compound  symmetry  case  theory  remark  formation energy of a pair of neighbouring anti-site defects [eV]
Sn2Y  Cmcm  Sn–Y antisite pair, charge: 0  r²SCAN  -  2.44
AuSrSi3  I4mm  Au–Si antisite pair, charge: 0  r²SCAN  -  0.46
Zr4PSe5  C2/m  P–Se antisite pair, charge: 0  r²SCAN  -  1.15
behierite (tantalum borate)  -  B–Ta antisite pair, charge: 0  r²SCAN  ends as another defect, in which an exchanged atom lies far from the site that it was given  6.86
BiSbS3  Pnma  Bi–Sb antisite pair, charge: 0  r2SCAN+rVV10  -  -0.03
RhNiSr3O6  R-3c  Ni–Rh antisite pair, charge: 0  r2SCAN+U  -  1.20
OsSbSe  P2_1/c  Os–Sb antisite pair, charge: 0  r²SCAN  -  5.36
LaC6N9  Cmcm  C and N on each other's sites, charge: 0  r²SCAN  -  1.85
Ru2SrGe2  I4/mmm  Ge–Ru antisite pair, charge: 0  r²SCAN  -  3.23
orthorhombic-I HfO2  Pbca  Hf and O on each other's sites, charge: 0  r²SCAN  ends as another defect, in which an exchanged atom lies far from the site that it was given  7.06
V2C  P-3m1  C and V on each other's sites, charge: 0  r²SCAN  ends as another defect, in which an exchanged atom lies far from the site that it was given  9.04
ZrMnSi2  Pbam  Mn and Si on each other's sites, charge: 0  r²SCAN  -  2.05
thorium digermanide (ThGe2)  Cmcm  Ge–Th antisite pair, charge: 0  r²SCAN  -  2.94
CeHf3O8  P1  Ce and Hf on each other's sites, charge: 0  r²SCAN  -  0.15
ZnLa6Sb2  P-62m  Sb–Zn antisite pair, charge: 0  r2SCAN+rVV10  -  0.57
Ru7Ta  P-6m2  Ru–Ta antisite pair, charge: 0  r²SCAN  -  -0.22